Formula & Space group & Method & Remark & Formation energy [eV/atom] \\
\hline
MoWSi₂C₄ & P3m1, No. 156 & DFT-HSE06 & - & 0.23 \\
Mo₆Mn₄CoPd & I4/mmm, No. 139 & DFT-PBEsol & - & 0.13 \\
CoNi₃Cu₂ & P3m1, No. 156 & DFT-r2SCAN & - & 0.01 \\
TaNb₂N₃ & P6̄2c, No. 190 & DFT-r2SCAN & - & -1.35 \\
Co₃PtSi₄ & R3, No. 146 & DFT-HSE06 & doubtful: it includes the strain energy of another functional's geometry & -0.34 \\
GaAl3Sb4 & Pmm2 & WC & - & -0.14 \\
CaBi2SO3 & Cm & DFT-r2SCAN & - & -1.59 \\
Pd₃PtNi₄Ge₂Si₂ & I4mm, No. 107 & r2SCAN+rVV10 & - & -0.55 \\
Ti2VMoC4 & R3m & BEEF-vdW & - & -0.55 \\
NbMoN₂ & Pmc2₁, No. 26 & MS1 & doubtful: it includes the strain energy of another functional's geometry & -0.69 \\
CaMgS2 & Cmcm & DFT-HSE06 & - & -1.87 \\
Ag₂TlPBr₆ & R3̄, No. 148 & DFT-PBEsol & - & -0.49 \\